ferroelectric o-phase (Pca21) Hf0.5Zr0.5O2 (001) layer between two grounded W (110) contacts, 8 cation planes thick, ordered alloy, bcc W strained to fit the film, single domain, polarization counted from cubic fluorite, with Ge in place of all the outermost cations at its top interface, polarized away from the top interface / RPBE on r²SCAN+rVV10 geometries (remark: not checked against measurements; an interface reacted) / E_z in the film (+z along the out-of-plane polarization) -3.5 MV/cm
ferroelectric o-phase (Pca21) Hf0.5Zr0.5O2 (001) layer between two grounded Mo (110) contacts, 8 cation planes, ordered alloy film, bcc Mo strained in-plane to the film, monodomain with abrupt interfaces, P from cubic fluorite, top electrode's first atomic layer swapped entirely for Ru, down-polarized (away from the top interface) / r²SCAN+rVV10 (remark: not checked against measurements) / E_z in the film (+z along the out-of-plane polarization) -2.2 MV/cm